L12 Al3Sc Σ5 (210)[001] STGB containing Ru substituted for Sc, solute coverage 2.68 atoms/nm² by PBEsol + Landauer transport (remark: the same calculation in r2SCAN missed its lab check on pure metals' clean boundaries; may not be converged) -> excess specific resistance relative to the clean boundary 0.45 fΩ m², specific resistance 1.93 fΩ m², average electron reflection coefficient 52.8 %, Landauer conductance per unit cross-sectional area 0.2732 ×10¹⁵ S/m²